Simulation summary

Crystal & Symmetry & Theory & Lowest optical phonon frequency at Γ (imaginary shown as negative) [cm-1] \\
\hline
ordered Ga$_{2}$CS$_{0.5}$Se$_{0.5}$ & No. 82 & GGA-PBEsol & 101.3 \\